Simulation summary

According to DFT-r2SCAN, tetragonal Mn2CuGeS4 [I-42m] has a quadrupole coupling size (Mn) of 4.31 MHz, a highest NQR line (Mn) of 1.29 MHz, a field gradient Vzz (Ge) of -0.14 ×10²¹ V/m², a field gradient's asymmetry (Ge) of 0.00, a quadrupole coupling size (Ge) of 0.667 MHz and a highest NQR line (Ge) of 0.111 MHz. At the DFT-r2SCAN level, Pr(OH)3 [P63/m] shows a quadrupole coupling size (H) of 0.316 MHz and a highest NQR line (H) of 0.238 MHz. According to DFT-r2SCAN, tetragonal Ga2Ir2Ba [I4/mmm] has a quadrupole coupling size (Ga) of 15.5 MHz and a highest NQR line (Ga) of 7.74 MHz. At the r2SCAN+rVV10 level, tetragonal ordered Cs0.5Rb0.5InCl4 [I-4] shows a quadrupole coupling size (Rb) of 0.328 MHz and a highest NQR line (Rb) of 0.164 MHz. According to DFT-r2SCAN, orthorhombic AlZnIrCa [Amm2] has a quadrupole coupling size (Al) of 11.5 MHz and a highest NQR line (Al) of 3.19 MHz. According to r2SCAN+rVV10, orthorhombic Ba3Sb2O [Cmcm] has a quadrupole coupling size (O) of 0.298 MHz and a highest NQR line (O) of 0.084 MHz. At the DFT-r2SCAN level, orthorhombic PdBaGe3 [Cmcm] shows a quadrupole coupling size (Pd) of 31.1 MHz and a highest NQR line (Pd) of 9.29 MHz. According to DFT-r2SCAN, ZrNbO4 [Cmmm] has a quadrupole coupling size (Nb) of 52.1 MHz and a highest NQR line (Nb) of 8.20 MHz. At the DFT-r2SCAN level, TiCoIrPt [Pmmm] shows a quadrupole coupling size (Co) of 35.7 MHz and a highest NQR line (Co) of 7.26 MHz. At the DFT-r2SCAN level, BaAg2ZnAl [Imm2] shows a quadrupole coupling size (Zn) of 8.69 MHz, a highest NQR line (Zn) of 2.50 MHz, a field gradient Vzz (Al) of -1.40 ×10²¹ V/m², a field gradient's asymmetry (Al) of 0.81, a quadrupole coupling size (Al) of 4.98 MHz and a highest NQR line (Al) of 1.36 MHz. According to DFT-r2SCAN, BiCuMg30O32 [P4/mmm] has a quadrupole coupling size (Cu) of 1.30 MHz and a highest NQR line (Cu) of 0.648 MHz. At the DFT-r2SCAN level, orthorhombic Sn6MgSr [Amm2] shows a quadrupole coupling size (Mg) of 2.47 MHz and a highest NQR line (Mg) of 0.660 MHz. At the DFT-r2SCAN level, hexagonal Pd3RuSc10 [P63/mmc] shows a quadrupole coupling size (Pd) of 110 MHz and a highest NQR line (Pd) of 30.5 MHz. At the DFT-r2SCAN level, tetragonal Mn3NbTa2 [P4/mmm] shows a quadrupole coupling size (Nb) of 1.91 MHz and a highest NQR line (Nb) of 0.318 MHz. At the DFT-r2SCAN level, LiTaO3 [R-3c] shows a quadrupole coupling size (Ta) of 97.9 MHz, a highest NQR line (Ta) of 21.0 MHz, a field gradient Vzz (O) of 1.68 ×10²¹ V/m², a field gradient's asymmetry (O) of 0.09, a quadrupole coupling size (O) of 1.04 MHz and a highest NQR line (O) of 0.312 MHz. According to r2SCAN+rVV10, monoclinic NaIBr [C2/m] has a quadrupole coupling size (I) of 2143 MHz, a highest NQR line (I) of 643 MHz, a field gradient Vzz (Br) of 7.60 ×10²¹ V/m², a field gradient's asymmetry (Br) of 0.18, a quadrupole coupling size (Br) of 56.7 MHz and a highest NQR line (Br) of 28.5 MHz. At the r2SCAN+U level, orthorhombic MnKCl3 [Pnma] shows a quadrupole coupling size (Mn) of 1.93 MHz and a highest NQR line (Mn) of 0.548 MHz. At the DFT-r2SCAN level, hexagonal Mn3Ge [P63/mmc] shows a quadrupole coupling size (Ge) of 4.93 MHz and a highest NQR line (Ge) of 0.752 MHz. At the r2SCAN+rVV10 level, orthorhombic NiNbSe5 [Cmcm] shows a quadrupole coupling size (Nb) of 19.7 MHz and a highest NQR line (Nb) of 3.26 MHz. According to DFT-r2SCAN, Zn2TiF8 [C2/m] has a quadrupole coupling size (Ti) of 17.7 MHz and a highest NQR line (Ti) of 3.80 MHz. According to r2SCAN+rVV10, orthorhombic GaInS3 [Cmc21] has a quadrupole coupling size (Ga) of 18.3 MHz and a highest NQR line (Ga) of 9.58 MHz. According to r2SCAN+rVV10, CsCuO [Cmcm] has a quadrupole coupling size (Cu) of 48.9 MHz, a highest NQR line (Cu) of 24.5 MHz, a field gradient Vzz (O) of -6.38 ×10²¹ V/m², a field gradient's asymmetry (O) of 0.26, a quadrupole coupling size (O) of 3.95 MHz and a highest NQR line (O) of 1.17 MHz. According to DFT-r2SCAN, hexagonal LuSrSi4N7 [P63mc] has a quadrupole coupling size (Lu) of 201 MHz and a highest NQR line (Lu) of 43.1 MHz. At the DFT-r2SCAN level, tetragonal PtLaCa [P4/mmm] shows a quadrupole coupling size (La) of 35.3 MHz and a highest NQR line (La) of 7.57 MHz. At the DFT-r2SCAN level, NiCu5Zn2 [Pbam] shows a quadrupole coupling size (Zn) of 2.43 MHz and a highest NQR line (Zn) of 0.700 MHz. According to DFT-r2SCAN, tetragonal RhMoVTi [P4mm] has a quadrupole coupling size (V) of 0.459 MHz, a highest NQR line (V) of 0.098 MHz, a field gradient Vzz (Mo) of 8.76 ×10²¹ V/m², a field gradient's asymmetry (Mo) of 0.00, a quadrupole coupling size (Mo) of 4.66 MHz and a highest NQR line (Mo) of 1.40 MHz. According to DFT-r2SCAN, trigonal HgBiNaF6 [P3] has a quadrupole coupling size (Bi) of 35.0 MHz and a highest NQR line (Bi) of 5.83 MHz. According to DFT-r2SCAN, orthorhombic CuIr2Gd2 [Immm] has a quadrupole coupling size (Cu) of 34.3 MHz and a highest NQR line (Cu) of 17.3 MHz. At the DFT-r2SCAN level, monoclinic SrBaGeO4 [P21/m] shows a quadrupole coupling size (Sr) of 46.6 MHz, a highest NQR line (Sr) of 7.68 MHz, a field gradient Vzz (Ge) of 2.13 ×10²¹ V/m², a field gradient's asymmetry (Ge) of 0.67, a quadrupole coupling size (Ge) of 10.1 MHz and a highest NQR line (Ge) of 1.62 MHz. At the r2SCAN+rVV10 level, monoclinic C6H5Ag2BrO5S [P21/c] shows a quadrupole coupling size (Br) of 522 MHz and a highest NQR line (Br) of 262 MHz. According to DFT-r2SCAN, tetragonal Cu3ScLa2Ge4 [P-4m2] has a quadrupole coupling size (Sc) of 3.73 MHz and a highest NQR line (Sc) of 0.798 MHz. At the DFT-r2SCAN level, titanite-type AlCaSiO4F shows a quadrupole coupling size (Al) of 8.01 MHz, a highest NQR line (Al) of 2.32 MHz, a field gradient Vzz (Si) of -0.73 ×10²¹ V/m², a field gradient's asymmetry (Si) of 0.67, a field gradient Vzz (F) of 8.73 ×10²¹ V/m² and a field gradient's asymmetry (F) of 0.58.